[GGA-PBEsol] Sr4Al3Ga3 (Amm2) (remark: doubtful: two programs disagree under PBEsol): mixing enthalpy with respect to Cmcm Sr2Ga3 and Cmcm Sr2Al3 = -0.766 meV/atom